| Formula | Space group | Case | Method | Remark | Resonance frequency for phonon scattering [THz] |
|---|---|---|---|---|---|
| BN (boron nitride) | F-43m, no. 216 | substitutional Sn impurity at the B site, charge state +1 | HSE06 (partly with r²SCAN force constants) + T-matrix | not checked against measurements; the defect's scattering is probably a little low; a weak resonance can come from the cell's size; from a small supercell, whose images affect the defect strongly | 5.4 |
| zinc-blende gallium(III) arsenide | - | substitutional P impurity at the As site, charge-neutral | PBEsol (partly with r²SCAN force constants) + T-matrix | not checked against measurements | 3.2 |
| 3C-carborundum | F-43m, no. 216 | substitutional Ni impurity at the C site, q = +2, Ni displaced from the lattice site on relaxation, similar to a vacancy–interstitial complex | r²SCAN + T-matrix | not checked against measurements; the defect's scattering is probably a little low; a weak resonance can come from the cell's size | 3.6 |
| sapphire (aluminium oxide) | - | substitutional La impurity at the Al site, neutral charge state, relaxed off-site La configuration | HSE06 (partly with r²SCAN force constants) + T-matrix | not checked against measurements | 3.5 |
| wurtzite gallium(III) nitride | P6₃mc, no. 186 | substitutional In impurity at the Ga site, charge-neutral | HSE06 (partly with r²SCAN force constants) + T-matrix | not checked against measurements | 3.6 |
| zinc-blende boron monophosphide | - | substitutional Al impurity at the B site, charge-neutral | r²SCAN + T-matrix | not checked against measurements | 6.1 |
| diamond-cubic germanium | - | interstitial B atom, charge state +1 | r²SCAN + T-matrix | not checked against measurements | 4.0 |
| rutile stannic oxide | P4₂/mnm, no. 136 | substitutional Ta impurity at the Sn site, charge state +1 | HSE06 (partly with r²SCAN force constants) + T-matrix | not checked against measurements; the defect's scattering is probably a little low; a weak resonance can come from the cell's size | 2.5 |
| diamond cubic elemental silicon | Fd-3m, no. 227 | substitutional Y, q = -1, with off-site relaxation of the yttrium atom | PBEsol (partly with r²SCAN force constants) + T-matrix | not checked against measurements; from a small supercell, whose images affect the defect strongly; rough, as it relaxed to another structure than r2SCAN's; that move may be an artifact of one k-point; rough, as its distortion may be an artifact of one k-point | 1.5 |
| C | Fd-3m | interstitial Ti, neutral | r²SCAN + T-matrix | not checked against measurements | 9.8 |
| wurtzite AlN | P63mc | Hf on Al's site, charge +1 | PBEsol (partly with r²SCAN force constants) + T-matrix | not checked against measurements; the defect's scattering is probably a little low; a weak resonance can come from the cell's size | 2.9 |
| zinc-blende GeSi | - | interstitial H atom, ordered structure, +1 charge state | r²SCAN + T-matrix | not checked against measurements; the real, disordered material conducts heat much less well; rough, as an atom is too loosely held to be harmonic | 2.4 |